Computed values

Formula; Symmetry; Method; Remark; E_f [eV atom⁻¹]
BaAu2SnS4; I222; r²SCAN+SOC; doubtful: it includes the strain energy of another functional's geometry; -0.89
Pt4SnSe10; P-3m1, no. 164; optB88-vdW; doubtful: it includes the strain energy of another functional's geometry; -0.32
Sr2KCsSTe2; Cm, no. 8; HSE06 hybrid DFT; -; -1.53
ZrNbCGe; P-3m1; DFT (PBEsol); -; -0.77